SnGeTiSiO<sub>8</sub> (Imm2) | SevenNet-l3i5 (machine-learned potential) | cell volume per atom 10.2 Å³ per atom
Si<sub>2</sub>GeSn (Cm), biaxial ε<sub>∥</sub> = +1%, (001) plane | GGA-PBEsol | cell volume per atom 24.3 Å³ per atom